First-principles data

alpha-GeSe in Pnma, Al on Ge's site by r²SCAN+rVV10 -> minimum Al–Se interatomic distance in charge state +1 2.36 angstrom, aluminum displacement from the lattice site in the +1 charge state 0.60 angstrom, minimum Al–Se interatomic distance in charge state 0 2.44 angstrom, aluminum displacement from the lattice site in the 0 charge state 0.18 angstrom, minimum Al–Se interatomic distance in charge state -1 2.49 angstrom, aluminum displacement from the lattice site in the -1 charge state 0.20 angstrom